Simulation summary

compound  system  functional  remark  result
dissociation of adsorbed Mo((CH3)3CN)2Cl2 into Mo((CH3)3CN)2Cl* plus Cl* on molybdenum ((110) facet) preloaded with 24.0 B per square nanometre  1.75 nm² cell  harmonic transition-state theory on r²SCAN+rVV10//rev-vdW-DF2  the same calculation in rev-vdW-DF2 missed its lab check on clean surfaces' barriers; an adsorbed state may be short-lived; the barrier may be far too high, as the path may not begin at the reactant's lowest pose; the search may have missed a lower arrangement of the layer; no saddle was found on the path; may be too fast, as any rise to the separated fragments isn't counted  log10 of the forward rate constant in s⁻¹ (200 °C) 3.9; log10 of the forward rate constant in s⁻¹ (300 °C) 5.9; log10 of the forward rate constant in s⁻¹ (400 °C) 7.4
reaction of adsorbed TiCl4 with adsorbed SiCl3 to adsorbed TiCl3 and adsorbed SiCl4 on Si/Ti-terminated C54-TiSi2(131) (axes a < b < c)  -  harmonic transition-state theory on rev-vdW-DF2  this method missed its lab check on barriers; further bonds break past the saddle  log10 of the forward rate constant in s⁻¹ (200 °C, per site at unit coverages) -3.3; log10 of the forward rate constant in s⁻¹ (300 °C, per site at unit coverages) -0.5; log10 of the forward rate constant in s⁻¹ (400 °C, per site at unit coverages) 1.5; log10 of the backward rate constant in s⁻¹ (300 °C, per site at unit coverages) 12.4
reaction Rh(EtCp)(chd)* → Rh(EtCp)* + chd* on Rh(111) precovered with 7.6 O per nm²  1.57 nm² cell, chd: 1,3-cyclohexadiene  harmonic transition-state theory on RPBE//rev-vdW-DF2  the layer rearranges into a lower form than its reference; includes a transfer of charge that depends on the cell, and is probably overstated; the layer has a lower arrangement that the search missed; counts from the reactant's rearranged layer; the top may be too high, as its layer is in a higher form than the reactant's; the search may have missed a lower arrangement of the layer; DFT didn't follow the whole path; may be too fast, as any rise to the separated fragments isn't counted  log10 of the forward rate constant in s⁻¹ (200 °C) -5.4; log10 of the forward rate constant in s⁻¹ (300 °C) -2.4; log10 of the forward rate constant in s⁻¹ (400 °C) -0.2
the reaction CCHCHCHCCHCHC* → CHCHCCHCHC* + CHC* on Pt(111)  -  harmonic transition-state theory on r²SCAN+rVV10//rev-vdW-DF2  the same calculation in rev-vdW-DF2 missed its lab check on barriers  log10 of the forward rate constant in s⁻¹ (200 °C) -0.6; log10 of the forward rate constant in s⁻¹ (300 °C) 1.9; log10 of the forward rate constant in s⁻¹ (400 °C) 3.7; log10 of the backward rate constant in s⁻¹ (300 °C, per site at unit coverages) 5.9